DFT results

| formula | symmetry | system | method | principal component of A(¹⁷O) with the smallest absolute value [MHz] | intermediate-magnitude principal value of the ¹⁷O hyperfine tensor [MHz] | oxygen-17 hyperfine interaction tensor eigenvalue farthest from zero [MHz] | A_iso^core(¹⁷O) [MHz] |
|---|---|---|---|---|---|---|---|
| monoclinic zirconium(IV) oxide | P21/c, No. 14 | Pt_Zr, charge +1, spin 1/2, about C1 symmetry, nucleus: O with 1 Pt at 2.00 Å and 3 Zr at 2.18 to 2.34 Å, 3.93 Å from the atom with the most spin | HSE06 hybrid DFT | 4.50 | -8.14 | 8.66 | 1.97 |